First-principles data

Within r2SCAN+rVV10, W2NiPt (Pmmm) is found to have a density of states within about 0.2 eV of the Fermi level of 0.707 states/eV per atom and a mean Fermi velocity of 3.866 10⁵ m/s.

Within r²SCAN, tetragonal V2Co (I4/mcm, No. 140) is found to have a density of states within about 0.2 eV of the Fermi level of 1.079 states/eV per atom.